formula & symmetry & case & functional & remark & E − E$_{rocksalt}$ [meV/atom] \\
\hline
sphalerite ZnSe & - & starting from the zincblende phase & RPA@r2SCAN & - & -309.9 \\
cubic BiTe & F$\bar{4}$3m, #216 & - & HSE06 & doubtful: it includes the strain energy of another functional's geometry & 306.1 \\